Calculated properties

compound & space group & system & theory & remark & result \\
\hline
freestanding ZrO₂ membrane with (011) faces and 8 cation layers, derived from the polar oIII polymorph (Pca2_1) & - & polar axis along c, 5 H₂O adsorbed on each surface per 38 Å² cell & PBEsol on r²SCAN+rVV10 geometries & not checked against measurements; some molecules are loosely bound and turn easily; sensitive to the arrangement of H & difference in vacuum energy level, positively poled face minus negatively poled face -1.89 eV \\
decomposition of surface-bound CH₃CNHCH₃ to surface-bound CH₃CNHCH₂ and hydrogen adatom on Ru(101̄5) & - & - & r²SCAN+rVV10//rev-vdW-DF2 & not checked against measurements & ΔEr (each adsorbed species calculated separately) -0.39 eV \\
reaction TiCl₃(OSiH₃)(g) + e⁻ → TiCl₂(OSiH₃)⁺(g) + Cl⁻(g) + e⁻ & - & - & r²SCAN-D4//ωB97X-D3(BJ) & not checked against measurements & minimum energy thermochemically required for the reaction at 0 K 8.72 eV \\
nitrogen-on-oxygen substitutional defect in amorphous indium-gallium-zinc oxide (In:Ga:Zn molar ratio of 4:1:1) & - & O site originally coordinated by three In at 2.11, 2.11 and 2.11 Å, Fermi level at the CBM, relative to ½N₂ and ½O₂ & r2SCAN & a learned potential made the glass; not checked against measurements, and a related check on crystals missed; one site in one model; may include the glass's own relaxation & formation energy of the defect in the +1 charge state 5.94 eV; formation energy of the defect in the -1 charge state 4.23 eV \\
gaseous TiOI⁻ & - & anion of: iodooxotitanium & ωB97M-V//ωB97X-D3(BJ) & - & ground state multiplicity M 3 \\
AlRe₂ & I4/mmm & vacant Re site & PBEsol + transition-state theory with an assumed prefactor & the same calculation in r2SCAN missed its lab check on diffusion in compounds; the path's top is no true saddle, so the barrier is a little low & log10 D_defect (cm²/s) at 300 °C, in-plane (⊥ c) -19.8 \\
HgBa & Pm3̄m & cell and coordinates from the r²SCAN meta-GGA & HSE06 & - & average Fermi velocity 8.11 ×10⁵ m/s \\
Cl/Si₀.₅Ge₀.₅(100)-(2×1) (two Cl per dimer, one on each atom) & - & reaction Cl* + AsH3 → AsH2* + HCl, 10 Pa gas pressure, 1.22 nm² cell & transition-state theory on optB88-vdW//r²SCAN+rVV10 & r2SCAN+rVV10 missed its lab check on sticking probabilities; one random arrangement of the alloy & log10(r_net / s⁻¹) per site at 150 °C, competing reactions neglected -9.4; log10(r_net / s⁻¹) per site at 250 °C, competing reactions neglected -7.4; log10(r_net / s⁻¹) per site at 350 °C, competing reactions neglected -6.0; log10(r_net / s⁻¹) per site at 450 °C, competing reactions neglected -4.9 \\